| formula | symmetry | case | functional | remark | result |
|---|---|---|---|---|---|
| AsP3 | Cm | 2D sheet, 1 layer | rVV10 | doubtful | ionisation energy 6.1 eV |
| CsRbPdH4 | I-4m2 | - | HSE06 | - | electron effective mass 0.70 m_0 |